With transition-state theory on RPBE with PBEsol's prefactor, we obtain for a lone copper adatom at a close-packed step on Cu(100) whose edge has tantalum in every second site (remark: the same calculation in r2SCAN+rVV10 missed its lab check on barriers; the added element's arrangement is assumed; only a scale, as the barrier is under 3 kT) a step-edge diffusion hop rate per path along the lower side of the step at 250 °C of 1.9e+11 s⁻¹ and a step-edge diffusion hop rate per path along the lower side of the step at 400 °C of 3.5e+11 s⁻¹.